## hexagonal GaN, Ga-site Mn (Mn_Ga), charge +1, spin 3/2, about Cs symmetry, nucleus: Ga with 4 N at 1.93 to 2.01 Å, 3.21 Å from the atom with the most spin
PBEsol on HSE06 geometries results
remark: the isotropic part lacks core polarization
isotropic hyperfine parameter a(⁶⁹Ga): 16.7 MHz
dipolar hyperfine coupling T(⁶⁹Ga) (A∥ = A_iso + 2T): 1.37 MHz